First-principles data

Q: What does PBEsol give for rhombohedral RhCuH2 (R-3m, #166)?
A: The ω_log is 30.5 meV, the London penetration depth λL in the clean limit is 42 nm, the clean-limit coherence length is 278 nm, the spread of SC gap Δ(k) over the FS is 84 % and the λ⟨ω²⟩ is 1875 meV².

Task: estimate the PBEsol result for trigonal LaTh2Sb3 (P-3m1, #164).
Answer: ω_log 10.7 meV and λ⟨ω²⟩ 39 meV²